DFT results

According to r2SCAN+rVV10, the reaction P(SiH3)3(g) → P(SiH3)2* + SiH3* (dissociative adsorption) at neighbouring atoms of two dimers in one row (bare Si and bare Si) on otherwise H-covered Si(001) with a (2×1) reconstruction (periodic surface cell, 2.36 nm²) has a P-Si distance at the transition state (a bond that the reaction forms) of 2.30 Å, a Si-Si distance at the transition state (a bond that the reaction forms) of 2.75 Å, a P-Si distance at the transition state (a bond that the reaction breaks) of 2.38 Å and a lower bound on the transition state's imaginary frequency of 64 cm-1.